First-principles data

Formula; System; Theory; Remark; Result
hydroxylated m-ZrO2(-111) at a bridging OH coverage of 4.5 nm⁻²; "surface Zr atom (bonded to 7 O; 2.0 Å below the surface's top heavy atom; one of 6 alike)"; r2SCAN ΔSCF on r2SCAN+rVV10 geometries; "its lab check passed, but had no case like this; less sure for a transition metal in a compound"; "XPS chemical shift of Zr 3d5/2 from the substrate component 0.14 eV; ΔBE_initial(Zr 3d5/2) vs. substrate peak 0.04 eV; relaxation contribution to the Zr 3d5/2 chemical shift with respect to the substrate peak 0.10 eV"
a-SiO2 (4.1 OH/nm²); "Zr atom (in C11H24N3Zr; bonded to 3 N and 5 C, and to O of the surface) of reacted ZrCp(NMe2)3 (turned into C11H24N3Zr (with H from the slab, on O)), areal coverage of 0.69 per square nanometer"; HSE06 ΔSCF on r2SCAN+rVV10 geometries; "not checked against measurements; one small patch, and a learned potential made the glass; the surface is metastable, as it has a lower form; other products may be lower; less sure for a transition metal in a compound"; core-level Zr 3d5/2 binding-energy shift (relative to Zr bonded to 3 N and 5 C in gaseous ZrCp(NMe2)3) 0.50 eV